{"compound": "paraelectric SbSI", "space_group": "Pnma", "system": "Sn substituting for Sb, 1 in 8", "method": "LDA", "remark": "doubtful: it includes the strain energy of another functional's geometry", "substitution energy [eV]": 0.25}
{"compound": "Ag3In2BiO6", "space_group": "C2/m", "system": "Sn substituting for In, 1 in 6", "method": "PET-MAD-S 1.6 (machine-learned potential)", "substitution energy [eV]": 0.07}
{"compound": "C3HfN6Sr", "space_group": "R3, no. 146", "system": "Sc_Sr, 1 of 4 replaced", "method": "MACE-MPA-0 (machine-learned potential)", "substitution energy [eV]": -0.03}
{"compound": "CN4Nb4W", "space_group": "P3m1, no. 156", "system": "F_C, 1 of 4 replaced", "method": "r2SCAN", "substitution energy [eV]": -1.09}
{"compound": "MoS3TeW", "space_group": "P3m1, no. 156", "system": "Ga_W (next to 3 S and 3 Te), 1 of 6 replaced", "method": "optB88-vdW", "remark": "doubtful: it includes the strain energy of another functional's geometry", "substitution energy [eV]": 2.69}
{"compound": "MoSe2Te2Ti", "space_group": "P3m1, no. 156", "system": "As_Te (next to 3 Ti), 1 of 8 replaced", "method": "rev-vdW-DF2", "substitution energy [eV]": 0.93}
{"compound": "As3In6PSb2", "space_group": "P3m1, no. 156", "system": "Cd_In (site 1 of 6), 1 of 18 replaced", "method": "PBE+D3(BJ)", "remark": "doubtful: it includes the strain energy of another functional's geometry", "substitution energy [eV]": 0.52}
{"compound": "CHf2N2Ti", "space_group": "P3m1, no. 156", "system": "Se_C, 1 of 4 replaced", "method": "PBEsol", "substitution energy [eV]": 2.04}